First-principles data

| Compound | Symmetry | Case | Functional | Remark | Result |
|---|---|---|---|---|---|
| 4H-silicon carbide | - | O incorporated on the C sublattice complexed with Ga incorporated on the Si sublattice, most stable configuration of each charge state | HSE | not checked against measurements | formation energy relative to the unstrained crystal at -1.5% hydrostatic volume strain, defect charge 0 107 meV; formation energy relative to the unstrained crystal at +1.5% hydrostatic volume strain, defect charge 0 -111 meV; formation energy at +2% (001) biaxial strain relative to the unstrained crystal, q = 0 -346 meV; formation enthalpy change of the defect in charge state 0 with uniaxial loading along [100] to -1% strain, preferred orientation 20 meV; formation enthalpy change of the defect in charge state 0 with uniaxial loading along [100] to +1% strain, preferred orientation -113 meV |
| non-crystalline InGaZnO4 formed by cooling at 270 kelvin per picosecond | - | O atom (bonded to 1 In, 1 Ga and 1 Zn; 2.46 Å from the defect) at an O vacancy with one H 2.3 Å away (charge -1; as H on metal; the missing O was bonded to 2 In and 2 Zn; the metals nearest to the vacant site are Zn at 1.6 Å, In at 1.8 Å, Zn at 1.9 Å, In at 2.3 Å and Ga at 3.4 Å) | HSE06 on r2SCAN geometries | such values missed their lab check; a learned potential made the glass; it may ionize in a larger cell; metals trap two of the electrons, and in HSE06 such forms are almost never as stable as charge +1; the sign means little, as η is near 1 | oxygen-17 quadrupolar coupling C_Q 3.69 MHz |
| ordered Hf0.5Zr0.5O2 | Pc | N incorporated on the O sublattice complexed with La incorporated on the Hf sublattice, polar orthorhombic phase, Hf and Zr in alternate (001) planes, charge +1, spin 1/2, on the O site with 2 Hf and 2 Zr at a mean 2.19 Å, about C1 symmetry, nucleus: O with 2 Zr at 2.15 to 2.36 Å and 2 Hf at 2.18 to 2.33 Å, 2.57 Å from the atom with the most spin | DD-PBE0 on HSE06 geometries | this charge is never the stable one | ¹⁷O isotropic hyperfine coupling constant -12.5 MHz; A_dip(¹⁷O) (A∥ = A_iso + 2A_dip) -6.60 MHz; nuclear quadrupole coupling constant of ¹⁷O -0.80 MHz; N↑ − N↓ in the atom's Voronoi cell 0.038 electrons |
| the aqueous conversion of [Cd(C2H7NO)2(H2O)2]²⁺ (distorted octahedral, singlet, ligand bound by 2 alcohol OH and 2 amine N, protonated at coordinated alcohol O ×2) to [Cd(C2H7NO)2(H2O)]²⁺ (square pyramidal, singlet, ligand bound by 2 alcohol OH and 2 amine N, protonated at coordinated alcohol O ×2) | - | balanced by liquid water; ligand, in any protonation state: ethanolamine | PBE0-D3(BJ)/SMD//B3LYP-D4 with no outer waters | not checked against measurements | ΔG°(25 °C) 3.5 kJ mol⁻¹ |